DFT results

At the r2SCAN meta-GGA level, Al3InSi2O10 (Pnn2) shows a minimum optical phonon frequency ω_min at the Γ point (imaginary modes negative) of -128.2 1/cm, a mean electronic dielectric constant ε∞ of 2.781 and a long-wavelength refractive index n∞ averaged over polarisation directions of 1.668.
At the r2SCAN meta-GGA level, CdSnS2 (R-3m) (on the lattice of PbSnS2) shows a minimum optical phonon frequency ω_min at the Γ point (imaginary modes negative) of -97.82 1/cm.
According to PET-OMat-S (machine-learned potential), RbIO3 (Pmn21) (on the lattice of CsIO3) has a minimum optical phonon frequency ω_min at the Γ point (imaginary modes negative) of -48.33 1/cm.
According to DFT (PBEsol), W₂SiGe (P2/m, monoclinic) has a minimum optical phonon frequency ω_min at the Γ point (imaginary modes negative) of -125.6 1/cm.
According to DFT (PBEsol), CdB₂GeO₆ (R3̄, rhombohedral) (cell parameters taken from MgB₂GeO₆) has a minimum optical phonon frequency ω_min at the Γ point (imaginary modes negative) of 159.3 1/cm, a mean electronic dielectric constant ε∞ of 3.676, a long-wavelength refractive index n∞ averaged over polarisation directions of 1.917 and a refractive index difference ne − no of -0.124.
According to DFT (PBEsol), SrYPt₂ (Amm2, orthorhombic) has a minimum optical phonon frequency ω_min at the Γ point (imaginary modes negative) of 67.49 1/cm, an e-ph coupling constant of 0.203 and an electron mean free path at 300 K of 12.22 nm.
At the PET-OMAD-S (machine-learned potential) level, LuInS₂ (R3m, rhombohedral) (cell parameters taken from LuInSe₂) shows a minimum optical phonon frequency ω_min at the Γ point (imaginary modes negative) of 33.57 1/cm.
According to PET-MAD-S 1.6 (machine-learned potential), Cd₂Pb₂BiAs₃ (C2, monoclinic) has a minimum optical phonon frequency ω_min at the Γ point (imaginary modes negative) of 31.19 1/cm.